Simulation summary

## amorphous-phase InGaZnO4, O atom (bonded to 1 In, 2 Ga and 1 Zn at 1.83 to 2.31 Å), quenched, defect-free, sample ID 8
r²SCAN with semicore states results
remark: such values missed their lab check; a learned potential made the glass
electric quadrupole coupling constant C_Q of the O-17 nucleus: -1.99 MHz